DFT results

| compound | symmetry | theory | result |
|---|---|---|---|
| Na2PtC6N6 | P-31m | GGA-PBEsol | shear modulus (Hill average) 9.07 GPa; Young's modulus (Hill average) 23.66 GPa; elastic constant C11 24.98 GPa; elastic constant C12 13.35 GPa; elastic constant C13 18.62 GPa; elastic constant C33 37.97 GPa |
| Cd4AtCl7 | P1 | r²SCAN | shear modulus (Hill average) 2.54 GPa; Young's modulus (Hill average) 6.62 GPa; highest zone-centre vibration of the computed cell 273.5 cm⁻¹; Poisson's ratio (Hill average) 0.301; longitudinal speed of sound in a polycrystal 1.547 km/s; transverse speed of sound in a polycrystal 0.825 km/s |
| HfZr₂AuN | P4/mmm | PET-OMat-S (machine-learned potential) | shear modulus (Hill average) 67.73 GPa; Young's modulus (Hill average) 178.6 GPa; energy of mixing from Hf3AuN and Zr3AuN in the Pm-3m structure -1.978 meV/atom; Poisson's ratio (Hill average) 0.319; longitudinal speed of sound in a polycrystal 4.840 km/s; transverse speed of sound in a polycrystal 2.498 km/s |
| Fe₄NiPt₅Cu₂ | I4/mmm | SevenNet-0 (machine-learned potential) | shear modulus (Hill average) 46.13 GPa; Young's modulus (Hill average) 127.9 GPa; highest zone-centre vibration of the computed cell 227.4 cm⁻¹; energy of mixing from Fe2Ni3Cu and Fe2Pt3Cu in the P4/mmm structure 19.78 meV/atom; Poisson's ratio (Hill average) 0.386; longitudinal speed of sound in a polycrystal 4.166 km/s |